Computed values

Within ωB97X-D3(BJ), the entrance-channel complex of the gas-phase ZrH3Cl + AlH3 → ZrH4 + AlH2Cl exchange reaction (singlet spin state) is found to have a Zr-Cl bond length (bond that breaks during the reaction) of 2.34 angstrom, a Mayer bond order (MBO) of the Zr–Cl bond cleaved during the reaction of 1.07, an Al-H bond length (bond that breaks during the reaction) of 1.67 angstrom, a Mayer bond order (MBO) of the Al–H bond cleaved during the reaction of 0.62, a r_Zr–H (bond formed during the reaction) of 2.08 angstrom and a Zr-H Mayer bond order (bond formed by the reaction) of 0.35. Within ωB97X-D3(BJ), the gas-phase reaction ZrHCl3 + H2 → ZrH2Cl2 + HCl is found to have a first reactant's reacting Zr–Cl bond length of 2.31 angstrom, a Zr-Cl Mayer BO (reacting bond, reactant 1) of 1.11, a net charge on the Zr atom in reactant 1 by Hirshfeld partitioning of 0.64 e, a length of the reacting H–H bond in the second reactant of 0.76 angstrom and a bond order (Mayer) of the second reactant's H-H bond involved in the reaction of 1.00.